{"compound": "Li4AlAsO6", "space_group": "C2", "method": "r2SCAN", "hole effective mass along [101] [m_e]": 1.1, "hole effective mass along [010] [m_e]": 2.4, "hole effective mass along [10−1] [m_e]": 4.5}